- Sr2IrO3 (Immm), (100) face, film 5.5 angstroms in thickness: DFT (PBEsol) workfunction 3.4 eV
- InCr3VTe8 (R3m), neutral missing Te atom (Va_Te) (next to 2 Cr, 1 In and 1 V), calculated in a cell of 26 atoms: HSE12 net spin magnetisation per cell 20.19 μ_B, largest local magnetic moment (spin contribution) 3.559 μ_B
- InGaSe3 (Cc), neutral Ga on the In site (Ga_In), relative to the pure elements, supercell of 30 atoms: DFT (PBEsol) defect formation enthalpy ΔHf -0.2 eV
- Au2CuSn3 (C2/m): DFT (PBEsol) computed energy gap 0.0 eV
- cesium selenide, thin (010)-oriented layer, thickness of about 10 Å, with substitution of the outermost Cs by K: HSE06 hybrid DFT conduction band minimum below the vacuum level 1.2 eV
- Mg4HfSnO8 (F-43m), Bi substituting for Sn (Bi_Sn), site fraction 1/4: optB88-vdW net spin magnetisation per cell 0.999 μ_B, largest local magnetic moment (spin contribution) 0.161 μ_B
- barium iron tantalate (P4/mmm), neutral missing O atom (v_O) (next to 2 Fe), calculated in a cell of 30 atoms: r2SCAN meta-GGA (remark: not the ground state) electronic density of states near the Fermi level (within about 0.4 eV) 0.165 states/eV per atom, spin polarisation in the vicinity of the Fermi level -79.54 %, net spin magnetisation per cell 13.12 μ_B, largest local magnetic moment (spin contribution) 3.835 μ_B
- phenacite-type germanium nitride: DFT-LDA computed max. energy gap near EF 2.215 eV, computed gap between the highest occupied and lowest unoccupied levels 2.215 eV